Calculated properties

Formula  Theory  Remark  Minimum adsorbate–surface Co–Si distance [Å]  Shortest bond from adsorbate Co to surface Co [Å]  Minimum adsorbate–surface C–Si distance [Å]  Longest intra-adsorbate Co-C bond length [Å]  d_max(C-C) within the adsorbate [Å]  Longest intra-adsorbate C-O bond length [Å]
Co(cyclo[CCHCHCHCH])(CO)2 adsorbed on Si-terminated CoSi2(111)  rev-vdW-DF2  some starts fell apart, so it may be short-lived  2.52  2.74  1.87  2.14  1.45  1.19